DFT results

## Ca$_{2}$AgNi$_{2}$V$_{3}$O$_{12}$ (space group I4$_{1}$/acd)
r2SCAN+U results
m$_{n}$* parallel to the (001) plane: 18 m_e
effective mass of electrons along the crystallographic c axis: 18 m_e

## K$_{4}$UPu$_{3}$O$_{12}$ (space group Immm)
r2SCAN meta-GGA results
effective mass of electrons along the crystallographic c axis: 2.2 m_e
m$_{e}$* along a: 2.7 m_e
m$_{e}$*[010]: 3.6 m_e

## La$_{2}$MnRhO$_{6}$ (space group C2/m)
r2SCAN+U results
effective mass of electrons along the crystallographic c axis: 0.73 m_e
m$_{e}$*[010]: 1.6 m_e

## AgHgGaBr$_{4}$ (space group I-4)
r2SCAN+rVV10 results
m$_{n}$* parallel to the (001) plane: 3.2 m_e
effective mass of electrons along the crystallographic c axis: 0.87 m_e

## Cs$_{4}$LaAc$_{3}$S$_{8}$ (space group R-3m)
r2SCAN+rVV10 results
m$_{n}$* parallel to the (001) plane: 0.56 m_e
effective mass of electrons along the crystallographic c axis: 0.61 m_e

## RbBiSeS (space group R3m)
r2SCAN+rVV10 results
m$_{n}$* parallel to the (001) plane: 0.17 m_e
effective mass of electrons along the crystallographic c axis: 1.2 m_e

## NaCaHoBr6 (space group P-31c)
r2SCAN+rVV10 results
m$_{n}$* parallel to the (001) plane: 1.1 m_e
effective mass of electrons along the crystallographic c axis: 5.2 m_e

## SrB$_{2}$S$_{4}$ (space group Cccm)
r2SCAN meta-GGA results
effective mass of electrons along the crystallographic c axis: 0.53 m_e
m$_{e}$*[010]: 0.59 m_e
m$_{e}$* along a: 0.79 m_e

## Ag$_{2}$Cu$_{2}$Cl$_{5}$ (space group P2$_{1}$/m)
r2SCAN+rVV10 results
m$_{e}$*[010]: 3.9 m_e
conduction-band effective mass at 9° from the a axis: 7.1 m_e
electron effective mass in a direction tilted 9 degrees from the perpendicular to the ab plane: 29 m_e

## RbPuMo$_{2}$O$_{8}$ (space group P-3m1)
r2SCAN meta-GGA results
m$_{n}$* parallel to the (001) plane: 3.9 m_e

## Rb$_{2}$ReO$_{2}$F$_{4}$ (space group Cmc2$_{1}$)
r2SCAN meta-GGA results
m$_{e}$* along a: 7.4 m_e

## NHS2O4Cl2 (space group P21/c)
r2SCAN+rVV10 results
m$_{e}$*[010]: 1.2 m_e
electron effective mass at 4° from the normal to the bc plane: 1.3 m_e
effective mass of electrons at an angle of 4° to the crystallographic c axis: 6.3 m_e

## Rb2BaHg2Se4 (space group C2/m)
r2SCAN+rVV10 results
m$_{e}$*[010]: 0.18 m_e
electron effective mass in a direction tilted 8 degrees from the perpendicular to the ab plane: 0.24 m_e
conduction-band effective mass at 8° from the a axis: 0.31 m_e

## KTaSBr$_{4}$ (space group C2)
r2SCAN+rVV10 results
effective mass of electrons at an angle of 6° to the crystallographic c axis: 0.58 m_e
electron effective mass at 6° from the normal to the bc plane: 3.4 m_e
m$_{e}$*[010]: 6.1 m_e

## andalusite (Al$_{2}$SiO$_{5}$)
r2SCAN meta-GGA results
m$_{e}$* along a: 0.46 m_e
effective mass of electrons along the crystallographic c axis: 0.47 m_e
m$_{e}$*[010]: 0.49 m_e

## BaS$_{3}$ (space group P-42$_{1}$m)
r2SCAN+rVV10 results
m$_{n}$* parallel to the (001) plane: 0.58 m_e
effective mass of electrons along the crystallographic c axis: 2.6 m_e

## Cs3KRe2O8 (space group C2/m)
r2SCAN meta-GGA results
m$_{e}$*[010]: 6.9 m_e
effective mass of electrons at an angle of 2° to the crystallographic c axis: 8.9 m_e
electron effective mass at 2° from the normal to the bc plane: 41 m_e

## C$_{18}$H$_{16}$ (space group P2$_{1}$/c)
r2SCAN+rVV10 results
m$_{e}$*[010]: 1.4 m_e
electron effective mass at 4° from the normal to the bc plane: 1.6 m_e
effective mass of electrons at an angle of 4° to the crystallographic c axis: 12 m_e

## PbCuScSe2S (space group Cmcm)
r2SCAN meta-GGA results
m$_{e}$* along a: 0.60 m_e
m$_{e}$*[010]: 0.68 m_e
effective mass of electrons along the crystallographic c axis: 2.3 m_e

## ErPS$_{4}$ (space group I4$_{1}$/acd)
r2SCAN meta-GGA results
m$_{n}$* parallel to the (001) plane: 1.8 m_e
effective mass of electrons along the crystallographic c axis: 1.4 m_e

## TlIn$_{4}$Br$_{5}$ (space group Immm)
r2SCAN+rVV10 results
effective mass of electrons along the crystallographic c axis: 0.29 m_e
m$_{e}$*[010]: 0.29 m_e
m$_{e}$* along a: 0.30 m_e

## Ag$_{2}$PbSnF$_{8}$ (space group P2/m)
r2SCAN meta-GGA results
electron effective mass in a direction tilted 7 degrees from the perpendicular to the ab plane: 0.65 m_e
conduction-band effective mass at 7° from the a axis: 0.93 m_e
m$_{e}$*[010]: 1.8 m_e

## BaB2S6 (space group Cmce)
r2SCAN meta-GGA results
effective mass of electrons along the crystallographic c axis: 1.1 m_e
m$_{e}$*[010]: 1.1 m_e
m$_{e}$* along a: 7.5 m_e

## Pb2MnI6 (space group P-31m)
r2SCAN+U+rVV10 results
m$_{n}$* parallel to the (001) plane: 0.34 m_e
effective mass of electrons along the crystallographic c axis: 1.9 m_e